Computed values

When CrNi5Pt6 in No. 71 is calculated with r2SCAN + spin-orbit coupling, the magnetic anisotropy constant is 0.75 MJ/m³, the magnetic anisotropy energy is 0.12 meV per magnetic atom, the magnetic anisotropy field is 8.8 T, the magnetic hardness parameter is 4.55, the bound on the energy product is 9 kJ/m³ and the spin magnetisation is 0.21 T.
When YPd7As2 in No. 139 is calculated with DFT (r2SCAN), the volume is 16.9 Å³/atom.
When Y2CuAl2 in No. 12 is calculated with DFT (r2SCAN), the resistivity times mean free path along worst axis is 36.0 ×10⁻¹⁶ Ω m².
We ran DFT (r2SCAN) on Ti3Pt4Si4 in No. 71 and found that its shear modulus is 81.1 GPa, its Young's modulus is 213 GPa, its Poisson ratio is 0.32, its density is 10.3 g/cm³, its hydrostatic bulk modulus is 193 GPa and its universal anisotropy index is 0.11.
We ran r2SCAN+U on RbCr5O8 in C2/m and found that its distance to the next valence band of its spin is 0.09 eV.
When BaB2S4 in R-3c is calculated with r2SCAN+rVV10, the formation energy is -1.13 eV/atom.
We ran r2SCAN+rVV10 on Ca2GaBi2 in No. 36 and found that its electrons per atom (filled shells, Ga 4s) is 1.4, its band centre from the Fermi level (filled shells, Ga 4s) is -6.18 eV, its electrons per atom (filled shells, Ga 4p) is 2.1, its electrons per atom (filled shells, Bi 6s) is 1.8, its band centre from the Fermi level (filled shells, Bi 6s) is -11.41 eV and its electrons per atom (filled shells, Bi 6p) is 4.2.
When BaNiPdAs2 in No. 119 is calculated with DFT (r2SCAN), the absorption of a small sphere in water (400 to 700 nm) is 23 μm²/μm³ and the absorption of a small sphere in water (700 to 1350 nm) is 12 μm²/μm³.
We ran DFT (r2SCAN) on LuCu5 in No. 216 and found that its absorption of a small sphere in water (400 to 700 nm) is 20 μm²/μm³ and its absorption of a small sphere in water (700 to 1350 nm) is 6.5 μm²/μm³.
We ran DFT (r2SCAN) on HgTl in No. 221 and found that its elastic constant (C11) is 32.0 GPa, its elastic constant (C12) is 30.6 GPa and its elastic constant (C44) is 1.7 GPa.
We ran hybrid DFT (HSE06) on TlGa3Cl8 in No. 12 and found that its calculated band gap is 4.81 eV.
We ran DFT (r2SCAN) on Ag5InGa2 in No. 71 and found that its quadrupole coupling size (Ga) is 20.3 MHz and its highest NQR line (Ga) is 11.4 MHz.
When ordered Rb0.5K0.5SnSb in No. 156 is calculated with r2SCAN+rVV10 shifted to the HSE06 gap, the refractive index at 589 nm (across c) is 4.59 and the refractive index at 589 nm (along c) is 3.23.
We ran DFT (r2SCAN) on TiV3W4 in No. 47 and found that its mean Bader charge (Ti) is 1.16 e, its mean Bader charge (V) is 0.72 e and its mean Bader charge (W) is -0.83 e.
When C12H8CdN2O4S in P-421m is calculated with r2SCAN+rVV10, the shear modulus is 10.8 GPa, the Young's modulus is 29.4 GPa, the Poisson ratio is 0.37, the density is 1.92 g/cm³, the hydrostatic bulk modulus is 30.8 GPa and the universal anisotropy index is 6.8.
We ran DFT (r2SCAN) on RbCr3S3 in No. 176 and found that its distance to the next valence band of its spin is 0.00 eV.
When Mg8Ru in No. 139 is calculated with DFT (r2SCAN), the elastic constant (C11) is 65.1 GPa, the elastic constant (C12) is 29.3 GPa, the elastic constant (C13) is 42.6 GPa, the elastic constant (C33) is 80.7 GPa, the elastic constant (C44) is 58.9 GPa and the elastic constant (C66) is 48.3 GPa.
We ran r2SCAN+rVV10 on NaGaSiSe4 in No. 63 and found that its electrons per atom (filled shells, Ga 4s) is 1.0, its band centre from the valence band top (filled shells, Ga 4s) is -7.41 eV, its electrons per atom (filled shells, Ga 4p) is 1.7, its electrons per atom (filled shells, Si 3p) is 2.2, its electrons per atom (filled shells, Se 4p) is 4.6 and its band centre from the valence band top (filled shells, Se 4p) is -2.58 eV.
When LaAgZn2 in F-43m is calculated with DFT (r2SCAN), the electrons per atom (filled shells, Zn 3d) is 10 and the band centre from the Fermi level (filled shells, Zn 3d) is -7.14 eV.
When Sr4PdPt in P4/mmm is calculated with DFT (r2SCAN), the reflectance (450 nm) is 38 %, the reflectance (550 nm) is 74 %, the reflectance (633 nm) is 68 % and the reflectance (650 nm) is 67 %.
We ran DFT (r2SCAN) on Ni6SiTe2 in I4mm and found that its net spin moment (with spin-orbit coupling) is 0.48 μB per formula unit.
When Sc12C5S in No. 12 is calculated with DFT (r2SCAN), the nearest neighbours (Sc–C) is 2.29 Å and the nearest neighbours (Sc–S) is 2.51 Å.
When Mg4In7Sn in No. 2 is calculated with DFT (r2SCAN), the electrons per atom (filled shells, Sn 5p) is 2.7 and the band centre from the Fermi level (filled shells, Sn 5p) is -3.23 eV.
When Hf3Cu4Sn2 in No. 189 is calculated with DFT (r2SCAN), the electrons per atom (filled shells, Sn 5p) is 3.2 and the band centre from the Fermi level (filled shells, Sn 5p) is -3.48 eV.